[r²SCAN] interstitial O in amorphous In-Ga-Zn oxide (In:Ga:Zn = 3:1:1), at a site where it rests at charge 0 as a peroxide ion, with O bonded to Zn at 2.00 Å, In at 2.19 Å, In at 2.21 Å, and O bonded to In at 2.33 Å, In at 2.42 Å, Zn at 2.50 Å, In at 2.55 Å, Fermi level at the conduction band minimum, against ½O2 (remark: a learned potential made the glass; not checked against measurements, and a related check on crystals missed; one site in one model; includes a lasting rearrangement of the glass): charged-state formation energy (q = -2) = -0.21 eV
[r²SCAN+rVV10] amorphous InGaZnO₄ with a surface OH density of 6.9 nm⁻², band of the rock of CH3 bonded to C (mixed with the twist of CH2 bonded to C and Zn; the lower in wavenumber of 2 such; 2 modes per cell) at the reacting site after the step O-H* + ZnEt2 → O-ZnEt* + C2H6, supercell cross-section 1.2 nm² (remark: such values missed their lab check in r2SCAN+rVV10; one small patch, and a learned potential made the glass; noisy force constants; the product may have lower forms): harmonic vibrational frequency (intensity-weighted average) = 955 1/cm, harmonic freq. (deuterated, H → D) = 703 1/cm
[r²SCAN on HSE06 geometries] monoclinic HfO₂ in #14, Ca_Hf-Sn_Hf pair, charge -1, spin 1/2, about C1 symmetry, nucleus: Ca with 7 O at 2.19 to 2.44 Å, part of the defect, 2.44 Å from the atom with the most spin (remark: this charge is never the stable one): quadrupole coupling constant e²qQ/h of ⁴³Ca = -4.40 MHz, Voronoi atomic spin population ρ = 0.010 electrons
[harmonic transition-state theory on optB88-vdW//rev-vdW-DF2] splitting of surface-bound AlH(N(CH₃)₂) into surface-bound AlH and N(CH₃)₂ fragments on the Al-terminated (101̄1) face of Ni₂Al₃ (remark: the same calculation in rev-vdW-DF2 missed its lab check on barriers): base-10 logarithm of the forward reaction rate constant in s⁻¹ at 200 °C = 6.5, base-10 logarithm of the forward reaction rate constant in s⁻¹ at 300 °C = 7.7, base-10 logarithm of the forward reaction rate constant in s⁻¹ at 400 °C = 8.5, log10 of the backward rate constant in site⁻¹ s⁻¹ at 300 °C and unit coverages = 5.7
[r²SCAN ΔSCF on r²SCAN+rVV10 geometries] bare Ge(100) in the p(2×2) buckled-dimer reconstruction, Zr atom (in C6H18N3Zr; bonded to 3 N, and to 2 Ge of the surface) of the adsorbed product of the step Zr(NMe2)4 → Zr(NMe2)3* + NMe2*, adsorbate coverage of 0.78 per nm² (remark: its lab check passed, but had no case like this; its calibration, in a metal, may not carry over; the product may have lower forms; less sure, as electrons probably drifted into a level that the hole pulls down; less sure for a transition metal in a compound): BE(Zr 3d5/2) relative to E_vac of the surface prior to adsorption (single-line experimental calibration) = 185.40 eV
[HSE] diamond cubic Si in Fd-3m, S on Si's site next to Zn on Si's site, in its lowest form at each charge: E_f(strained) − E_f(unstrained) for q = +1 at EF = E_VBM, hydrostatic ΔV/V0 = -1.5% = 17 meV, E_f(strained) − E_f(unstrained) for q = +1 at EF = E_VBM, hydrostatic ΔV/V0 = +1.5% = -22 meV, formation energy relative to the unstrained crystal at -2% biaxial strain in the (001) plane, most stable orientation, defect charge +1, Fermi energy at the valence band edge = 9 meV, formation enthalpy change of the defect in charge state +1 with uniaxial loading along [110] to -1% strain, preferred orientation, Fermi energy at the valence-band edge = 18 meV, formation enthalpy change of the defect in charge state +1 with uniaxial loading along [110] to +1% strain, preferred orientation, Fermi energy at the valence-band edge = 2 meV
[r²SCAN] cubic Rh in #225, cleavage along a (111) plane doped with Ca at Rh sites, 4.0 Ca atoms/nm² (1 per 4 primitive surface cells), charge-neutral supercell, cleaved between atomic layers 2.19 Å apart (remark: r2SCAN probably overstates the clean faces' magnetism): maximum local magnetic moment at a rigid opening of 2.2 Å = 0.43 μB, maximum local magnetic moment at large rigid separation = 0.45 μB
[B3LYP-D4/C-PCM with no outer waters] [Ba(OH)(H₂O)₇]⁺ dissolved in water, singlet complex with a dodecahedral structure: largest harmonic vibrational wave number ν̃ = 3851 1/cm
[BEEF-vdW on rev-vdW-DF2 geometries] unmodified TiN (100) surface, ordered monolayer of the carboxylic acid C12H25NO2 (R-COOH → RCOO* + ½ H2, R = 11-aminoundecyl) (remark: this kind of calculation missed its lab check): optimal packing density among 3.2, 3.74 and 4.48 (lowest energy per molecule) = 3.74 molecules/nm²
[HSE] B1 MgO, Tc_Mg, charge 0, spin 1/2, about D4h symmetry, nucleus: O with 5 Mg at 2.03 to 2.09 Å and 1 Tc at 2.21 Å, 2.21 Å from the atom with the most spin, mean of 2 alike: smallest-magnitude principal value of the ¹⁷O hyperfine tensor = 0.71 MHz, intermediate-magnitude principal value of the ¹⁷O hyperfine tensor = 0.76 MHz, principal component of A(¹⁷O) with the largest absolute value = 0.76 MHz, core spin-polarisation contribution to A_iso(¹⁷O) = -0.79 MHz
[transition-state theory on RPBE with PBEsol's prefactor] adsorbed Sn monomer at a type-B step (triangular microfacet) on Ti(0001) (remark: the same calculation in r2SCAN+rVV10 missed its lab check on barriers; the adatom is metastable, as it's lower once it enters or rearranges the surface; only a scale, as the barrier is under 3 kT): hopping rate per path along the step edge, at its foot, at 250 °C = 1.5e+11 s⁻¹, hopping rate per path along the step edge, at its foot, at 400 °C = 2.6e+11 s⁻¹
[RPBE//rev-vdW-DF2] CH₃/NbSi₂(101̄2) (Si-terminated, Si precoverage 9.8 nm⁻²), cell cross-section 1.53 nm^2 (remark: the same calculation in rev-vdW-DF2 missed its lab check on clean surfaces): adsorbate binding energy (negative = attractive) = -2.26 eV, weakening of adsorption relative to the clean surface (positive if weaker) = -0.24 eV
[r²SCAN on r²SCAN+rVV10 geometries] bare β-Si3N4(0001), F atom (bonded to C, and to Si of the surface) of intact adsorbed octafluorocyclobutane, coverage 0.67 per nm² (remark: the surface is metastable, as it has a lower form; at best metastable, as a reacted form is lower): Q_Bader of F (ground state) = -0.71 e, q_Bader(F) with the core hole (hole charge included) = -0.02 e, gain in QTAIM electron population of the adsorbate due to the core hole (exaggerates the charge transfer) = 0.14
[r²SCAN] amorphous InZnO_x (In/Zn = 5/1), O atom (bonded to 4 In; 3.50 Å from the defect) at interstitial H (charge -1; as H on metal; nearest metals In at 1.9 Å, In at 2.0 Å, In at 2.9 Å, In at 3.1 Å and In at 3.3 Å) (remark: not checked against measurements; a learned potential made the glass; usually not the lowest form at this charge; includes a lasting rearrangement of the glass; without the cell's charged background, about 0.2 eV higher per unit of positive charge; with the core hole its sign may differ): initial-state O 1s core-level binding energy shift relative to the O average in the defect-free film = -0.25 eV, initial-state chemical shift of the O 1s XPS binding energy from the same atom's defect-free value = -0.03 eV
[r²SCAN] Zn2SnO4 in P4122, Ba on Zn's site, on the 4c site with 4 O neighbours at a mean 1.99 Å: nearest-neighbour distance dNN of Ba (neighbour: O), charge +1 = 2.34 angstrom, distance of the Ba atom from the lattice site, charge +1 = 0.09 angstrom, nearest-neighbour distance dNN of Ba (neighbour: O), charge 0 = 2.34 angstrom, distance of the Ba atom from the lattice site, charge 0 = 0.07 angstrom
[HSE06 ΔSCF on r²SCAN+rVV10 geometries] AlN(101̄0) fully covered with Al-NH₂ and N-H groups (one NH₂ per top Al, one H per top N), C atom (in C6H18N3Sn; bonded to 3 H and N; one of 6 alike) of the adsorbed product of the step N-H* + Sn(NMe2)4 → N-Sn(NMe2)3* + HNMe2, adsorbate coverage of 1.08 per nm² (remark: not checked against measurements; the product may have lower forms): ΔEB(C 1s) vs. gas-phase Sn[N(CH3)2]4 (C bonded to 3 H and N) = -1.67 eV
[LAK ΔSCF on r²SCAN geometries] amorphous GaZnO_x (Ga/Zn = 5/1), O atom (neighbours Ga at 1.86 Å (which has 4 O), Ga at 1.89 Å (3 O), Ga at 2.15 Å (5 O); 3.18 Å from the defect) at an O vacancy holding one H (charge -1; as H on metal; the missing O was bonded to 3 Ga and 1 Zn; nearest metals Ga at 1.6 Å, Ga at 1.7 Å, Ga at 2.3 Å, Zn at 2.6 Å and Ga at 3.4 Å) (remark: not checked against measurements; a learned potential made the glass; metals trap two of the electrons; without the cell's charged background, about 0.2 eV higher per unit of positive charge): EB(O 1s) − ⟨EB(O 1s, defect-free film)⟩ = -0.91 eV
[r²SCAN on HSE06 geometries] wurtzite ZnO, Ni_Zn, charge 0, spin 1, about Cs symmetry, nucleus: O with 4 Zn at 1.97 to 1.98 Å, 3.18 Å from the atom with the most spin: quadrupolar coupling constant χ of oxygen-17 = -0.12 MHz, Voronoi atomic spin population ρ = 0.002 electrons
[GGA-PBEsol] amorphous SiO₂ with a surface OH density of 4.1 nm⁻², band of the O-H stretch of weakly hydrogen-bonded OH bonded to Si (one mode per cell) at the reacting site before the step O-H* + O-HfI3* → (O)2HfI2* + HI (earlier: HfI4 binds at O-H and loses I as HI), supercell cross-section 1.5 nm² (remark: such values missed their lab check in r2SCAN+rVV10; one small patch, and a learned potential made the glass): harmonic vibrational wavenumber ν̃ = 3410 1/cm
[r²SCAN] cubic Mo₃Si in #223, diffusion of interstitial Au: net Bader charge of the Au atom in the transition state = -1.43 e, local magnetic moment on Au in the transition state = 0 μB, V_rel (saddle point) = 29.0 Å3, d_min(Au-Si) at the TS = 2.13 angstrom, d_min(Au-Mo) at the TS = 2.41 angstrom
[harmonic transition-state theory on RPBE//rev-vdW-DF2] the reaction RhCl3* → RhCl2* + Cl* on Al/Rh-terminated RhAl(110) precovered with 11.9 H per nm², 1.01 nm² cell (remark: it may split as it lands; may be too fast, as any rise to the separated fragments isn't counted): base-10 logarithm of the forward reaction rate constant in s⁻¹ at 200 °C = 8.5, base-10 logarithm of the forward reaction rate constant in s⁻¹ at 300 °C = 9.3, base-10 logarithm of the forward reaction rate constant in s⁻¹ at 400 °C = 9.8
[ωB97M-V/SMD//B3LYP-D4 with no outer waters] [Ba(C₅H₇O₂)(H₂O)₇]⁺ dissolved in water, distorted capped square antiprismatic, singlet, ligand bound by 2 carbonyl O; ligand, in any protonation state: acetylacetonate: Wiberg bond order from Ba to the ligand's carbonyl O = 0.05, max. WBI(Ba–OH2) = 0.04
[HSE] corundum (Al₂O₃), Cr_Al, charge -1, spin 2, about C1 symmetry, nucleus: Al with 6 O at 1.86 to 1.99 Å, 3.46 Å from the atom with the most spin (remark: the isotropic part lacks core polarization): aluminum-27 A-tensor principal value closest to zero = 2.12 MHz, intermediate-magnitude principal component of A(²⁷Al) = 2.16 MHz, aluminum-27 A-tensor principal value with the largest magnitude = 3.90 MHz
[optB88-vdW//rev-vdW-DF2] Ru(C2H5)Cp(CO)2* → Ru(CH3CH)Cp(CO)2* + H* on Ru(0001) precovered with 3.1 C₂H₅ per nm², cell cross-section 1.59 nm^2 (remark: the same calculation in rev-vdW-DF2 missed its lab check on clean surfaces' barriers; the barrier may be too high, as the path starts above the reactants' lowest state; any barrier to entering the layer is left out): saddle-point energy with respect to the gaseous reactant = -2.06 eV
[HSE] wurtzite GaN in #186, S_N-V_Ga pair, charge -1, spin 1/2, about C1 symmetry, nucleus: Ga with 4 N at 1.93 to 1.95 Å, 1.93 Å from the atom with the most spin: CQ(⁶⁹Ga) = 11.7 MHz, electric field gradient asymmetry parameter = 0.36, Voronoi atomic spin population ρ = -0.005 electrons, s-orbital spin population in the atom's PAW sphere = -0.006 electrons, site-projected net spin of p character (PAW sphere) = -0.011 electrons, d-orbital spin population in the atom's PAW sphere = 0.009 electrons
[optB88-vdW on rev-vdW-DF2 geometries] bare (0001) surface of θ-TaN ending in an Ta layer, ordered monolayer of the amine C10H6F17N (R-NH2 → RNH2*, R = 1H,1H,2H,2H-perfluorodecyl), grafting density 2.69 molecules/nm², 1 per simulation cell (remark: this kind of calculation missed its lab check; such changes were mostly too negative; noisy by about 0.05 eV): work function shift relative to the uncoated surface = -1.27 eV
[RPBE ΔSCF on r²SCAN+rVV10 geometries] bare C54-TiSi2(001), surface Si atom (bonded to 2 Si and 4 Ti, and to C of the adsorbate; 0.1 Å above the adsorbate-free surface's top heavy atom; one of 2 alike) beside intact adsorbed C2H2, coverage 0.64 per nm² (remark: its lab check passed, but had no case like this; the thin slab distorts; the surface is metastable, as it has a lower form): Si 2p3/2 binding energy (referenced to the Fermi level, calibrated to one measured line) = 99.19 eV, Si 2p3/2 binding energy shift relative to the substrate peak = 0.12 eV
[HSE06 + transition-state theory with r²SCAN prefactors] interstitial H in amorphous In-W oxide (In:W = 5:1), 165-atom sample no. 5 (remark: a learned potential made the glass; the activation energy is too high, to judge by measurements on In-Ga-Zn oxides): defect diffusivity at 100 °C in charge state +1, as log10(D in cm²/s) = -15.4, defect diffusivity at 200 °C in charge state +1, as log10(D in cm²/s) = -12.5, defect diffusivity at 300 °C in charge state +1, as log10(D in cm²/s) = -10.6, defect diffusivity at 400 °C in charge state +1, as log10(D in cm²/s) = -9.3
[rev-vdW-DF2//r²SCAN+rVV10] (110) facet of MgF₂, reaction Mg* + 2 F* + 2 THF(g) → Mg vacancy + MgF2(THF)2(g) at a top Mg atom (originally bonded to 5 F), 1.58 nm^2 surface supercell (remark: not checked against measurements): ΔE_overall per atom removed = 3.23 eV
[r²SCAN with a full core hole] amorphous In-Ga oxide (In:Ga = 2:1), O atom (neighbours Ga at 1.82 Å (which has 4 O), In at 2.15 Å (6 O), In at 2.16 Å (6 O), In at 2.56 Å (6 O)), defect-free, quenched sample 5, 1 eV broadening, energy scale calibrated to ZnO's measured peak (remark: such values missed their lab check; a learned potential made the glass): O K-edge onset energy (σ = 0.25 Mb) = 532.06 eV, centroid energy of the O K-edge absorption spectrum between 528 and 548 eV = 538.85 eV, photon energy of the 1st of 3 absorption maxima at the oxygen K edge = 533.6 eV, energy of the 2nd of 3 peaks in the O K-edge XANES = 536.3 eV, energy position of peak 3 of 3 in the O K-edge absorption spectrum = 539.5 eV
[r²SCAN on r²SCAN+rVV10 geometries] amorphous SiBCN containing 8 atomic percent hydrogen (modeled as Si₂₈B₂₄N₅₄C₈H₁₀), reaction B-N + CH3OH → B-OCH3 + H-N of one molecule with one B-N bond, at one representative 1.44 Å bond, attacked B coordinated to 2 N and 1 C, leaving N coordinated to 2 B and 1 Si at 117° and 121° to that bond (remark: barely checked against measurements; the glass is a bond-switching model; other bonds change too; this glass's gap and easiest reactions may be those of defects; probably about 0.2 eV too low, to judge by coupled cluster on molecules; the attacked bond doesn't fully break): energy barrier relative to the most stable pre-reaction complex at the bond = 1.81 eV
[PW6B95-D3(BJ)//ωB97X-D3(BJ)] pre-reaction complex of the gas-phase ligand exchange HfH₂(CH₃O)₂ + BH₃ → HfH₃(CH₃O) + BH₂OCH₃, S = 0 (remark: not checked against measurements): H_rel (298 K, separated reactants as zero) = -229.6 kJ mol⁻¹